Calculated properties

According to PW91, YNi2Si2 in I4/mmm (4 GPa) has a calculated band gap of 0.0 eV.

At the PBEsol+D3(BJ) level, Ca2SSe in P3m1 (at the lattice parameters of Cd2SSe) shows a calculated band gap of 3.7 eV.

According to WC, TiMoN in I-4m2 ((001) in-plane biaxial strain of +1.6%) has a calculated band gap of 0.0 eV.

According to rSCAN, HfSiC2 in P3m1 (+1.5% shear deformation between [1-100] and [0001]) has a calculated band gap of 1.4 eV.

According to MS2, Li2TaNbSe6 in R3 has a calculated band gap of 0.8 eV.

According to DFT-HSE06, half-Heusler TiPtSn (+3% biaxial (001) strain at constant perpendicular cell length) has a calculated band gap of 1.2 eV.

According to vdW-DF-cx, AgLaI4 in Pmc21 (on the lattice of NaLaI4) has a calculated band gap of 1.7 eV.

At the TPSS level, NbCd in Pmma shows a calculated band gap of 0.0 eV.